DFT results

H_i in low-density a-InGaZnO4 (ρ = 5.53 g/cm³), 168-atom sample no. 7
functional: r2SCAN + transition-state theory
remark: a learned potential made the glass; the activation energy is too high, to judge by measurements
log10 of the defect's diffusivity in cm²/s (charge +1, at 100 °C): -16.3
log10 of the defect's diffusivity in cm²/s (charge +1, at 200 °C): -13.1
log10 of the defect's diffusivity in cm²/s (charge +1, at 300 °C): -11.1
log10 of the defect's diffusivity in cm²/s (charge +1, at 400 °C): -9.6

W in #229, vacancy-mediated migration of molybdenum, on W's site, paired with a vacancy of W
functional: RPBE on r2SCAN geometries
remark: not checked against measurements
migration barrier (in all three dimensions): 1.65 eV
top of the highest hop in which the guest moves (above the lowest guest-vacancy pair): 1.47 eV
solute-vacancy binding energy (positive if they attract): 0.02 eV

CH3CO adsorbed on Rh(111)
functional: r2SCAN+rVV10//rev-vdW-DF2
remark: the same calculation in rev-vdW-DF2 missed its lab check; the slab's lower magnetic state isn't used
formation energy (against CH4(g), H2O(g) and H2(g)): 1.54 eV

hydroxylated α-Al2O3(0001), with 5.1 terminal OH and 5.1 bridging OH per nm², reaction O-H* + HfCl4 → O-HfCl3* + HCl (first ligand exchange), 1.37 nm² cell
functional: HSE06-D3(BJ)//r2SCAN+rVV10
calculated gap of the thin slab with its surface states (before the step): 6.73 eV
highest occupied level of the slab (before the step, relative to vacuum): -8.36 eV
lowest unoccupied level of the slab (before the step, relative to vacuum): -1.63 eV
calculated gap of the thin slab with its surface states (at the transition state): 5.36 eV
calculated gap of the thin slab with its surface states (after the step, with any gaseous product gone): 5.81 eV
highest occupied level of the slab (after the step, with any gaseous product gone, relative to vacuum): -8.07 eV

otherwise H-covered 4H-SiC(0001), reaction SiH2(g) + CH3* → CH2(SiH3)* (insertion in a surface bond) at a surface Si atom, a neighbouring Si bears H, 0.98 nm² cell
functional: rev-vdW-DF2//r2SCAN+rVV10
remark: not checked against measurements; a structure isn't fully relaxed
transition-state energy (relative to the separated reactants): 0.42 eV

pristine Mo(110), MoCl5 adsorbed on a full inhibitor layer of 3-hexyne (bound by hexyne → C6H9* + ½ H2; 3.3 per nm²), 1.54 nm² cell
functional: transition-state theory on rev-vdW-DF2//r2SCAN+rVV10
remark: not checked against measurements; each molecule is taken to wait as the bound ion; the adsorbed precursor is ionized, so this holds only at about one per cell; with estimated vibrations
Arrhenius activation energy of molecular desorption (400 °C): 1.15 eV
log10 of the rate constant of molecular desorption in s⁻¹ (250 °C): 5.8
log10 of the rate constant of molecular desorption in s⁻¹ (400 °C): 8.3
log10 of the rate constant of molecular desorption in s⁻¹ (550 °C): 9.8

Si, rhodium substitutional, charge +1
functional: r2SCAN + T-matrix
remark: not checked against measurements
resonant phonon-scattering frequency: 2.7 THz

a-SiC:H with 42 at.% H (modeled as Si40C44H60), reaction Si-Si + H2O → Si-OH + H-Si of one molecule with one Si-Si bond, at one 2.4 Å bond picked for a low transition state, with the attacked Si bonded to 3 C and 1 Si, and the leaving Si to 3 C and 1 Si at angles of 96°, 101° and 118° to the bond
functional: r2SCAN+rVV10
remark: this method missed its lab check on reaction energies; the glass is a bond-switching model
free energy of reaction (each gas at 1 bar, 25 °C): 0.15 eV
free energy of reaction (each gas at 1 bar, 400 °C): 0.78 eV
free energy of reaction (each gas at 1 bar, 900 °C): 1.59 eV

the head-to-tail 90° domain wall on (011) in polar orthorhombic (Pca21) ZrO2, a twin that exchanges b and c, by the operation (-a,c,b)
functional: r2SCAN+rVV10
remark: not checked against measurements
calculated band gap (of a single domain, on the supercell's k-mesh): 4.40 eV
calculated band gap (with the walls, on the supercell's k-mesh): 4.03 eV
valence band edge relative to a single domain's: 0.08 eV
conduction band edge relative to a single domain's: -0.29 eV
size of the potential step across the wall: 0.33 eV

WSi2 in #139, Na in solid solution, rich limits set by the pure elements or spontaneous vacancies, ignoring other compounds
functional: PBEsol on r2SCAN geometries
remark: not checked against measurements; may not be converged with the cell's size; this route is in doubt
equilibrium activation energy of diffusion as an interstitial, from its most stable site (W-rich): 7.58 eV
equilibrium activation energy of diffusion as an interstitial, from its most stable site (Si-rich): 7.64 eV

TaCl4 + H⁺ + 2e⁻ channel in the electron ionization of gas-phase TaHCl4
functional: B2GP-PLYP-D3(BJ)//ωB97X-D3(BJ)
remark: not checked against measurements
thermochemical threshold energy at 0 K: 16.02 eV

delta-TaN in #225
functional: r2SCAN
remark: the lattice has imaginary phonons at 295 K in one or more functionals
lattice constant a: 4.3966 Å
measured: a = 4.336 Å (δ, NaCl type, 298 K)